Simulation summary

Crystal; Symmetry; Case; Method; Remark; Result
NbCo₆Al₅; #65; (010) face, 6.1 Å thin film; GGA-PBEsol; -; "density of states within about 0.2 eV of the Fermi level 0.869 states/eV per atom; spin polarisation near the Fermi level -5.29 %"
Co₂Ga₂Ge; #164; (10-10) face, 6.8 Å thin film; HISS+SOC; doubtful: the cells may be in different spin or electronic states, so their differences needn't come from the stated change; density of states within about 0.2 eV of the Fermi level 0.413 states/eV per atom
La₄InGa₂; #166; -; mBEEF; -; density of states within about 0.2 eV of the Fermi level 1.021 states/eV per atom
Pd₃ZnIn₂; #123; (101) face, 12.0 Å thin film; EV93; -; density of states within about 0.2 eV of the Fermi level 0.378 states/eV per atom
Y₆GaAs₂; -; thin (10-10)-oriented layer, thickness: approx. 14 Å, indexing: ordered cell, substitution: La for outermost Y; HSE; -; density of states within about 0.2 eV of the Fermi level 0.792 states/eV per atom
TbCuSb₂; #129; (100) face, 4.3 Å thin film; r²SCAN; doubtful: the cell isn't fully relaxed; "density of states within about 0.2 eV of the Fermi level 0.816 states/eV per atom; spin polarisation near the Fermi level -62.75 %; largest spin moment on one atom 5.875 μB"
La₃Ti₂N₆; #139; (101) face, 11.6 Å thin film; GGA-PBEsol; -; density of states within about 0.2 eV of the Fermi level 0.361 states/eV per atom
La2PdGa; P4/mmm; (110) surface, 12.9 Å film; GGA-PBEsol; -; density of states within about 0.2 eV of the Fermi level 0.834 states/eV per atom
Pt₂Pd₅; #12; (001) face, 12.2 Å thin film; WC; -; density of states within about 0.2 eV of the Fermi level 1.981 states/eV per atom
Pd₆Ga₈Al; #148; (10-11) face, 11.7 Å thin film; BLYP; -; density of states within about 0.2 eV of the Fermi level 0.328 states/eV per atom
Hf₃PtAl₃Ge₂; #189; (10-10) face, 17.6 Å thin film; HSE12s; -; density of states within about 0.2 eV of the Fermi level 0.442 states/eV per atom
VPtSe₃Te; #6; -; r²SCAN; -; "density of states within about 0.2 eV of the Fermi level 0.129 states/eV per atom; spin polarisation near the Fermi level 16.93 %; largest spin moment on one atom 1.363 μB"
Sr₂Cu₃Al₆; #189; (10-10) face, 13.4 Å thin film; GGA-PBEsol; -; density of states within about 0.2 eV of the Fermi level 0.380 states/eV per atom
MoVC2; P-3m1; (10-10) surface, 9.9 Å film; r²SCAN; -; density of states within about 0.2 eV of the Fermi level 0.611 states/eV per atom
Y₆Ru₅Ag; #71; (001) face, 21.5 Å thin film; WC; -; density of states within about 0.2 eV of the Fermi level 0.723 states/eV per atom
Ir₃Se₂Te₄; #12; (110) face, 3.9 Å thin film; GGA-PBEsol; -; density of states within about 0.2 eV of the Fermi level 0.634 states/eV per atom